[rev-vdW-DF2] the reaction NH3* → NH2* + H* on Mo(110) precovered with 10.7 O per nm², 1.12 nm² cell (remark: this method missed its lab check on clean surfaces' barriers; the layer has a lower arrangement that the search missed; the barrier may be too high, as the path starts above the reactants' lowest state): activation barrier from the adsorbed reactant = 1.20 eV, energy of the transition state less that on the clean surface, both relative to the gas = 0.18 eV
[r²SCAN] cubic Al₃Sc (Pm3̄m), L1_2 phase, under uniaxial tensile stress along [100] (remark: past the first instability in r2SCAN): transverse strain (along [010], at 30% tensile strain) = -3.3 %, transverse strain (along [010], at 32.5% tensile strain) = -3.5 %, transverse strain (along [010], at 35% tensile strain) = -3.8 %